DFT results

## SnGeTeSe, sheet
HSE06 results
remark: doubtful: it includes the strain energy of another functional's geometry
ΔE_mix vs. isostructural 2D SnGeSe2 and 2D SnGeTe2: 6.474 meV atom⁻¹

## Sn2Ge2Te3Se, isolated sheet
PET-MAD-S 1.6 (machine-learned potential) results
ΔE_mix vs. isostructural 2D SnGeSe2 and 2D SnGeTe2: 7.837 meV atom⁻¹